Crystal	Symmetry	Case	Functional	E − E(P4/mmm order, 67% unlike pairs) [meV/atom]
RuPtAl2	Pmmm	P4/mmm order with 33% unlike pairs	PET-MAD-S 1.6 (machine-learned potential)	26.06